{"compound": "Mg7S3Se2Te2", "space_group": "Imm2", "method": "PBE", "computed smallest direct gap [eV]": 1.865}
{"compound": "Se8TiZr3", "space_group": "Amm2, No. 38", "method": "PBE", "computed smallest direct gap [eV]": 0.713}
{"compound": "Ge2N4Si", "space_group": "Pm, No. 6", "method": "HSE06@PBE", "computed smallest direct gap [eV]": 4.398}
{"compound": "GeHfO8Zr2", "space_group": "I-4, No. 82", "method": "PBE", "computed smallest direct gap [eV]": 4.247}